Computed values

[r²SCAN] tetragonal Ca2HfRh5Si2 (P4/mbm): average Ca Bader charge = 1.36 e, average Hf Bader charge = 1.62 e, average Rh Bader charge = -1.14 e, average Si Bader charge = 0.68 e
[r²SCAN] Hf3ZrAl8 (P3m1): average Hf Bader charge = 0.88 e, average Zr Bader charge = 0.98 e, average Al Bader charge = -0.45 e